Computed values

Formula  Space group  Case  Method  Remark  Result
amorphous indium zinc oxide with an atomic In:Zn ratio of 1:3  -  Zn atom (neighbours O at 1.94, 1.97, 1.99 and 2.09 Å; nearest metal Zn at 2.94 Å; 2.28 Å from the defect) at interstitial H (charge +1; as a hydroxyl; nearest metals Zn at 2.3 Å, Zn at 2.3 Å, Zn at 2.5 Å, Zn at 2.5 Å and In at 2.6 Å)  LAK on r2SCAN geometries  such values missed their lab check; a learned potential made the glass  ⁶⁷Zn C_Q 20.2 MHz; electric field gradient asymmetry parameter 0.66
amorphous Ga-Zn oxide (Ga:Zn = 1:5)  -  Zn atom (bonded to 3 O at 1.82 to 1.93 Å), defect-free, quenched sample 2  HSE06 on r2SCAN geometries  such values missed their lab check; a learned potential made the glass  ⁶⁷Zn C_Q 55.0 MHz
rock-salt MgO with 2 Sr for Mg in 16 formula units  -  one quasi-random cell, stress-free, space group Fmmm, pseudocubic axes a ≤ b ≤ c, single domain at 0 K and fixed strain  GGA-PBEsol  not checked against measurements; r2SCAN+rVV10 misses the rise in permittivity seen in real (Be,Mg)O films  relative permittivity εr in the c direction from the D–E chord between ±1 MV/cm 19.9; induced polarisation along the c axis at 1 MV/cm 1.67 μC/cm²; stored energy density at 1 MV/cm along the c axis 0.83 J/cm³
α-Al2O3  R-3c  C on Al's site next to C on O's site, charge -1, atom: C with 1 C at 1.32 Å and 2 O at 1.43 to 1.46 Å, part of the defect  r2SCAN ΔSCF  such values missed their lab check; less sure, as charge may have moved towards the hole  C 1s binding energy minus that of carbon substituting for aluminum in charge state +1 -5.00 eV; final-state contribution to the C 1s core-level shift relative to C on the Al site in charge state +1 -0.54 eV
bare Ir(111)  -  surface Ir atom (bonded to H and 9 Ir; level with the adsorbate-free surface's top heavy atom; one of 6 alike) beside reacted RuCp2 (split into C10H8Ru (on Ir) and 2 × H (on Ir)), coverage 0.98 per nm²  r2SCAN ΔSCF on r2SCAN+rVV10 geometries  its lab check passed, but had no case like this; other products may be lower  Ir 4f7/2 binding energy (referenced to the Fermi level, calibrated to one measured line) 60.33 eV; ΔEB(Ir 4f7/2) relative to the substrate line -0.48 eV; Ir 4f7/2 initial-state shift vs. the substrate line -0.49 eV; relaxation contribution to the Ir 4f7/2 chemical shift with respect to the substrate peak 0.01 eV
gas-phase reaction Zr(MeCp)Et3 → Zr(MeCp)Et2 + Et  -  -  PBE0-D3(BJ)  -  reactant Zr-C distance to the leaving group 2.260 angstrom; Σ(Wiberg-Mayer bond orders) to the leaving ligand 0.81; relaxed bond stiffness (inverse compliance) of the bond being cleaved 152 N/m; q_Bader(LG), reactant (LG = leaving group) -0.56 e; De (frozen fragment geometries) 326 kJ/mol
initially bare monoclinic ZrO2(-111), after adsorbing 5.3 HCl per nm²  -  1.33 nm² cell  r2SCAN+rVV10  a rebuilt layer, which a real surface needn't reach  shift of the vacuum level from the unmodified surface, relative to the potential deep in the slab 1.14 eV
bare MgO(100)  -  etch step COF2(g) → COF (on 1 Mg and 1 O) + F (on 2 Mg) (COF2 breaking its C-F bond), 1.41 nm² cell  HSE06-D3(BJ)//r2SCAN+rVV10  -  calculated initial thin-slab band gap including surface states 4.86 eV; E_HOMO (slab, before reaction, vs. vacuum) -6.12 eV; slab LUMO energy vs. vacuum before the reaction step -1.26 eV
amorphous Si3N4 with 4.3 NH2 and 4.3 NH per nm²  -  reaction N-H* + HfCpCl3 → N-Hf(C5H5)Cl2* + HCl (HfCpCl3 = trichloro(cyclopentadienyl)hafnium) at a full inhibitor layer of acetylacetone (enol) (bound by Hacac + NH2* → C5H7O2* + NH3; 3.4 per nm²), less one molecule per cell,, 1.16 nm² cell  rev-vdW-DF2//r2SCAN+rVV10  not checked against measurements; its edge-sharing tetrahedra may be unusually reactive; one patch of a glass that a learned potential made; the separated products may be too high; the slab has a lower form  ΔE, separated reactants → separated products 1.46 eV
atomic O adsorbed on GaN(0001), with three Cl for every four top Ga atoms  -  coverage 0.95 per nm²  RPBE-D3//r2SCAN+rVV10  not checked against measurements; the slab has an unscreened polarization field; a bond of the surface opens  binding energy to the surface (negative if bound) -2.44 eV; binding energy relative to ½ O2 (negative = more stable than ½ O2) 0.45 eV
a-SiO2 slab with 4.1 surface OH per nm²  -  reaction [C2H3O2]* + Hf(OtBu)4 → OtBu* + [C2H3O2]Hf(OtBu)3 (Hf(OtBu)4 = tetrakis(tert-butoxo)hafnium) at a full inhibitor layer of acetic acid (bound by AcOH + OH* → C2H3O2* + H2O; 3.4 per nm²), 1.45 nm² cell  rev-vdW-DF2//r2SCAN+rVV10  not checked against measurements; an unconfirmed saddle; one patch of a glass that a learned potential made; the slab has a lower form  transition-state energy referenced to the reactants at infinite separation 0.22 eV; barrier height measured from the adsorbed state 1.22 eV
gaseous TiCp2I2  -  -  PBE0-D3(BJ)  -  shortest Ti–C bond distance between the central atom and a ligand 2.337 angstrom; r_max(Ti–C), central atom to ligand 2.395 angstrom; coordination bond length Ti-I, central atom to ligand 2.738 angstrom; IAO atomic charge at the Ti centre 1.05 e; QTAIM charge on the central Ti 1.73 e